DFT results

We ran r2SCAN+rVV10 on a Pca2_1 HfO2 (111) slab in vacuum (6 cation layers) (polar axis c, with 1 × (OH⁻ added on the positive face and H⁺ added on the negative face), doped with 1 Ti for Hf per 45 Å² cell, dopants in the middle layers) (remark: not checked against measurements) and found that its average effective coordination number of Ti is 6.1, its average Ti–ligand distance in the first coordination shell is 2.026 Å, its average atoms-in-molecules (AIM) charge on titanium is 2.35 e and its mean bond-vector change far from the dopant atoms is 0.01 Å.